DFT results

When an unsupported (10-10) slab of corundum-type α-Al2O3 (space group R-3c) containing 12 cation layers (indexed with a = 4.8 Å, b = 4.8 Å, c = 13.0 Å, coverage of 9 H2O per 62 Å² on each surface) is calculated with r2SCAN+rVV10 (remark: not checked against measurements), the energy with respect to the bulk α phase (corundum, R-3c) and gas-phase H2O at 0 K is -137.3 meV per cation.